Computed values

r2SCAN+D3(BJ) gives a sheet of tetragonal ThOPo (P4/nmm, No. 129) (1 layer) a hole effective mass (harmonic mean over directions) of 0.267 m0. PBEsol gives monoclinic Sn2GeSi3N8 (Cc, No. 9) (remark: doubtful) a hole effective mass (harmonic mean over directions) of 1.484 m0.